ScAgW2O8 (I-4m2) (at 7.5 GPa) was studied in DFT-r2SCAN (remark: without LO-TO splitting), where its highest Γ-point phonon frequency equals 1008 cm-1.
Within DFT-r2SCAN, SnGeSiO$_{6}$ (P312, #149) (-4.5% biaxial strain in (0001), no Poisson relaxation) (remark: without LO-TO splitting) is found to have a highest Γ-point phonon frequency of 893 cm-1.
Within PET-OMat-S (machine-learned potential), HfCu2 (P6/mmm) (+0.75% biaxial strain in the (0001) plane) (remark: without LO-TO splitting) is found to have a highest Γ-point phonon frequency of 224 cm-1.
MgYAuGa (F$\bar{4}$3m, #216) was studied in BEEF-vdW (remark: without LO-TO splitting), where its highest Γ-point phonon frequency equals 205 cm-1.
Within DFT-r2SCAN, SrSb$_{2}$Sc$_{2}$O$_{7}$ (R32, #155) (remark: without LO-TO splitting) is found to have a highest Γ-point phonon frequency of 811 cm-1.
Sr$_{2}$Pd$_{3}$ (Immm, #71) was studied in PET-OMat-S (machine-learned potential) (remark: without LO-TO splitting), where its highest Γ-point phonon frequency equals 175 cm-1.
Within DFT-PBEsol, Na$_{2}$YBiO$_{4}$ (P2/m, #10) (at 2.5 GPa) (remark: without LO-TO splitting) is found to have a highest Γ-point phonon frequency of 479 cm-1.
Within PET-OMAD-S (machine-learned potential), SbTeS (C2/m, #12) (in the BiTeS lattice) (remark: without LO-TO splitting) is found to have a highest Γ-point phonon frequency of 288 cm-1.
Within PET-OMAD-S (machine-learned potential), La$_{3}$Bi$_{2}$Se (Immm, #71) (in the La$_{3}$Bi$_{2}$Te lattice) (remark: without LO-TO splitting) is found to have a highest Γ-point phonon frequency of 136 cm-1.
chalcopyrite CdSnAs2 (I-42d) was studied in DFT-r2SCAN (remark: without LO-TO splitting), where its highest Γ-point phonon frequency equals 226 cm-1.
dhcp Cu was studied in DFT-HSE06 (remark: without LO-TO splitting), where its highest Γ-point phonon frequency equals 226 cm-1.
SnSTe (P6$_{3}$mc, #186) was studied in HSE06+D3(BJ) (remark: without LO-TO splitting), where its highest Γ-point phonon frequency equals 300 cm-1.